HSE06 gives Cu5Ag4 (P3m1) an incompressibility of 103 GPa.